| compound | space group | system | theory | remark | result | lab value |
|---|---|---|---|---|---|---|
| an adatom of Y on free-standing monolayer 1T-SnS2 | - | - | HSE06 | depends on the cell's size; such values missed their lab check | (0/-1) charge transition level above the VBM 2.63 eV; (0/-1) charge transition level below the CBM -0.10 eV; (0/-1) charge transition level relative to the vacuum level -4.82 eV | - |
| Si | - | substitutional zinc impurity, net spin 2 μB at charge 0 and 1 μB at charge -1 | r2SCAN | the spin is unsure; this method missed its lab check | (0/-1) charge transition level above the VBM 0.20 eV; (0/-1) charge transition level below the CBM 0.57 eV | Si (Fd-3m): defect level above the valence band = 0.31 eV (for Zn, acceptor, 0/- level), defect level below the conduction band = 0.55 eV (for Zn, acceptor) |
| m-HfO$_{2}$ | - | hydrogen–nitrogen defect pair (H$_{\mathrm{i}}$–N$_{\mathrm{i}}$), net spin 1 μB at charge +1 and 0 μB at charge 0, in a metastable form at charge 0 | DD-r2SCAN | one charge is never the lowest (negative U) | (+1/0) charge transition level above the VBM 2.62 eV; (+1/0) charge transition level below the CBM 3.96 eV | - |
| h-BN | P63/mmc | In on B's site | DD-RSH-CAM | - | (+1/0) charge transition level above the VBM 1.23 eV; (+1/0) charge transition level below the CBM 5.50 eV; (0/-2) charge transition level above the VBM 4.94 eV; (0/-2) charge transition level below the CBM 1.79 eV | - |
| ZrO2 | Pca21 | Al on Zr's site | HSE06 | the host's gap may be too narrow; not checked against measurements | (+1/-1) charge transition level above the VBM 1.38 eV; (+1/-1) charge transition level below the CBM 4.15 eV | - |
| HfSiO4 | I41/amd | vacancy of Hf, in its lowest form at each charge | r2SCAN | a doubtful state; not checked against measurements | (-2/-4) charge transition level above the VBM 1.21 eV; pressure coefficient of the energy separation from the VBM up to the (-2/-4) level 20 meV/GPa; pressure derivative of the (-2/-4) level depth below the conduction-band minimum 5 meV/GPa | - |
| Ni atom at an interstitial site inside a suspended 2H-MoTe$_{2}$ monolayer | - | - | HSE06 | a charge is only barely stable; such values missed their lab check | (+1/0) charge transition level above the VBM 0.02 eV; (+1/0) charge transition level below the CBM 1.55 eV; (+1/0) charge transition level relative to the vacuum level -5.20 eV | - |
| Ti on Se's site in free-standing monolayer 2H-MoSe2 | - | - | r2SCAN+rVV10 | such values missed their lab check | (+1/0) charge transition level above the VBM 0.09 eV; (+1/0) charge transition level below the CBM 1.48 eV; (+1/0) charge transition level relative to the vacuum level -5.49 eV; (0/-1) charge transition level above the VBM 1.78 eV; (0/-1) charge transition level below the CBM -0.21 eV; (0/-1) charge transition level relative to the vacuum level -3.80 eV | - |